conversion of adsorbed RuO3(OH) and adsorbed hydrogen into adsorbed RuO3 and adsorbed H2O on Ru(0001) by rev-vdW-DF2 (remark: this method missed its lab check; a lower path, on which other bonds change too, may exist) -> energy barrier measured from the isolated adsorbed reactants 1.58 eV
the reaction MoCl* + H* → Mo* + HCl* on Mo(321) by optB88-vdW//rev-vdW-DF2 (remark: the same calculation in rev-vdW-DF2 missed its lab check; probably too high; only an estimate, as no saddle converged; the top lies below the separated reactants or products) -> energy barrier measured from the isolated adsorbed reactants 2.40 eV
reaction IrCp(CO)2* + O* → IrCp(CO)* + CO2* on Ir(111) by optB88-vdW//rev-vdW-DF2 (remark: the same calculation in rev-vdW-DF2 missed its lab check; only an estimate, as no saddle converged) -> energy barrier measured from the isolated adsorbed reactants 0.76 eV
conversion of adsorbed CH3C(O)NCH and adsorbed oxygen into adsorbed CH3C(O)NC and adsorbed OH on Rh(111) by rev-vdW-DF2 (remark: this method missed its lab check) -> energy barrier measured from the isolated adsorbed reactants 1.55 eV
the reaction H2* + Cl* → HCl* + H* on Si-terminated tetragonal MoSi2(112) by r²SCAN+rVV10//rev-vdW-DF2 (remark: the same calculation in rev-vdW-DF2 missed its lab check) -> energy barrier measured from the isolated adsorbed reactants 1.18 eV